Calculated properties

We ran r²SCAN on rhombohedral Sc4NiPd2Zn (R-3m, #166) and found that its unscreened intraband plasma energy is 5.20 eV, its lowest bare plasma energy over all polarisations is 5.01 eV, its lowest plasmon energy is 12.51 eV, its plasmonic figure of merit −ε′/ε″ at 633 nm is 0.37, its αs (opaque sample) is 40 % and its daylight transmission at 10 nm thickness is 51 %. We ran r²SCAN on tetragonal CaZnGa3 (I4mm, #107) and found that its unscreened intraband plasma energy is 5.52 eV, its lowest bare plasma energy over all polarisations is 2.86 eV, its lowest plasmon energy is 13.24 eV, its plasmonic figure of merit −ε′/ε″ at 633 nm is 0.12, its αs (opaque sample) is 38 % and its daylight transmission at 10 nm thickness is 16 %.